Computed values

1. Si(100)-(2×1), with one H on each dimer atom, after 6.8 exchanges per nm² of H for Cl, one impact of a neutral 25 eV Ar atom, incident along the normal, on a line that passes 1.95 Å from Cl 1.9 Å above the top and 1.23 Å from Si 2.5 Å below the top, slab at 0 K, depths below the host's highest atom, negative above it: r²SCAN molecular dynamics (remark: one trajectory, not a mean) E_kin,proj(t = 1.2 fs) 25.02 eV, E_kin,proj(t = 7.1 fs) 24.96 eV, E_kin,proj(t = 13 fs) 24.42 eV, E_kin,proj(t = 19.1 fs) 22.48 eV, E_kin,proj(t = 25.5 fs) 19.46 eV, E_kin,proj(t = 32.3 fs) 18.45 eV
2. SiH3SiHSiH3–H bond-breaking step Si3H8* → SiH3SiHSiH3* + H* on Si-terminated NiSi2(111) with 7.8 CO nm⁻² preadsorbed, periodic surface cell of 1.15 square nanometres: optB88-vdW//rev-vdW-DF2 (remark: the same calculation in rev-vdW-DF2 missed its lab check on clean surfaces' barriers; the layer has a lower arrangement that the search missed; counts from the reactant's rearranged layer; the top may be too high, as its layer is in a higher form than the reactant's; the layer is metastable) transition-state energy referenced to the vapor-phase reactant -0.21 eV, TS energy shift, covered minus clean surface, gas-referenced -0.12 eV
3. Ge vacancy near the SiO2/Ge(001) interface, 0.8 Å into the Ge from interface 1, at a site bonded to 2 Ge + 2 O, Fermi level at the VBM of Ge, against Ge: HISS (remark: one site in one model; includes a wider rearrangement of the stack; the carrier is trapped on other atoms nearby; not converged with the cell's size; not checked against measurements) defect formation energy in charge state -1 3.24 eV
4. ordered Hf0.5Zr0.5O2 in Pc, monoclinic, yttrium dopant on a zirconium site complexed with hydrogen at an interstitial site, spin-1/2 center of approximate C1 symmetry in the -1 charge state, polar o-phase, Hf and Zr ordered on alternate (001) planes: HSE06 (remark: this charge is never the stable one) total hydrogen spin population 0.21 electrons, total hafnium spin population 0.08 electrons, total oxygen spin population 0.26 electrons, total yttrium spin population 0.00 electrons, total zirconium spin population 0.45 electrons
5. Ga-Zn-O in the amorphous phase (Ga:Zn at. ratio 5:1), O atom (bonded to 3 Ga; 2.89 Å from the defect) at an O vacancy (charge 0; the missing O was bonded to 3 Ga; nearest metals Ga at 1.4 Å, Ga at 1.6 Å, Ga at 2.6 Å, Ga at 3.3 Å and Ga at 3.3 Å): r2SCAN (remark: not checked against measurements; a learned potential made the glass; includes a lasting rearrangement of the glass; with the core hole its sign may differ) ΔE_B(O 1s, initial state) with respect to the pristine-film O average 0.50 eV, initial-state ΔBE(O 1s) vs. the same atom without the defect -0.34 eV
6. (0001) surface of ruthenium with every fcc hollow occupied by one hydrogen atom, Al atom (in a molecule with no bond to the surface; bonded to O and 2 C) of intact adsorbed AlMe2(OiPr), adsorbate coverage of 0.99 per nm²: r²SCAN ΔSCF on r²SCAN+rVV10 geometries (remark: its lab check passed, but had no case like this; its calibration, in a metal, may not carry over; at best metastable, as a reacted form is lower; a charge-transfer final state, so the main line may lie higher) BE(Al 2p3/2) relative to the Fermi edge with single-line experimental calibration 72.89 eV
7. SnO2 in the amorphous state, one H2 molecule, at one cell's bottleneck, in a ring of 4 Sn and 4 O atoms, centred 1.63 Å from the nearest atom of the undisturbed glass, closest contact H to O 1.95 Å, at the transition state: r²SCAN+rVV10 (remark: a learned potential made the glass; for the intact gas, which may also react with the glass; a lower path may be missing) QTAIM charge of the molecule -0.01 e, length of the intramolecular bond (r_intra) 0.743 angstrom, greatest distance moved by any atom of the glass 0.92 angstrom, strain energy of the glass network 1.03 eV
8. hydroxylated (101) face of α-cristobalite SiO2 with 4.9 OH nm⁻² present as single silanols, band of the O-H stretch of hydrogen-bonded OH bonded to Hf (one mode per cell) at the reacting site after the step O-Hf(C5H5)(NMe2)(OH)* + H2O → O-Hf(C5H5)(OH)2* + HNMe2 (earlier: HfCp(NMe2)3 binds at O-H and loses NMe2 as HNMe2, then H2O replaces the grafted group's NMe2 with OH, releasing HNMe2), slab model with a cell area of 1.6 nm²: PBEsol (remark: not checked against measurements; the product may have lower forms; rough, from few k-points) per-cell infrared absorption intensity summed over x and y in the surface plane 1300 km/mol